First-principles data

formula & symmetry & theory & remark & Sc$_{2}$Pb–Mn$_{2}$Pb mixing energy (P63/mmc endmembers as reference) [meV per atom] \\
\hline
ScMn$_{3}$Pb$_{2}$ & P$\bar{3}$m1, no. 164 & PBEsol & not the ground state; doubtful: the cell and its end members may not have kept one structure & -89.68 \\